Computed values

[r2SCAN+rVV10] amorphous SiO₂ with 4.1 OH groups per square nanometer, reaction O-SiMe(OMe)2* + H2O → O-SiMe(OH)(OMe)* + MeOH (co-reactant's ligand exchange; following O-H* + SiMe(OMe)3 → O-SiMe(OMe)2* + MeOH; the grafted Si is bonded to one O of the surface), 1.45 nm² cell (remark: one patch of a glass that a learned potential made): product-state bond length of the newly formed Si–O bond = 1.64 angstrom, product-state bond length of the newly formed H–O bond = 0.98 angstrom